Computed values

| formula | case | theory | remark | result |
|---|---|---|---|---|
| H_i in a-In-Ga-O (In:Ga = 2:1) | 180-atom supercell, sample 1, EF at the CBM, referenced to ½H2 | DD-PBE0 | a learned potential made the glass; not checked against measurements | lowest defect formation energy over all sites, charge state +1 -1.00 eV; E_form at the most stable site (q = -1, hydride only for q = -1) 0.77 eV; formation energy of a hydroxyl with two nearby trapped electrons at the most stable site in charge state -1 -0.10 eV |
| O vacancy in amorphous In–Ga–Zn–O with a cation ratio In:Ga:Zn of 1:4:1 | 174-atom supercell, sample 8, EF at the CBM, referenced to ½O2 | hybrid DFT (HSE06) | a learned potential made the glass; not checked against measurements | lowest defect formation energy over all sites, charge state +2 2.88 eV; lowest defect formation energy over all sites, charge state 0 2.67 eV |